Computed values

At the r²SCAN with a full core hole level, an O atom (of a hydroxyl; neighbours Zn at 2.07 Å (which has 5 O), Zn at 2.09 Å (5 O), In at 2.26 Å (7 O); H at 0.988 Å; 0.99 Å from the defect) at interstitial H (charge +1; as a hydroxyl; nearest metals Zn at 2.2 Å, Zn at 2.4 Å, Zn at 2.7 Å, In at 2.7 Å and In at 2.9 Å) in amorphous InGaZnO4 (1 eV broadening, energies calibrated against the measured ZnO peak) (remark: not checked against measurements; a learned potential made the glass) shows a cross-section at the top of the only O K-edge NEXAFS peak of 1.49 Mb.